Calculated properties

[r²SCAN] MgCdZn4S6 (R3m, rhombohedral): lattice constant a = 3.890 Å, lattice constant c = 57.66 Å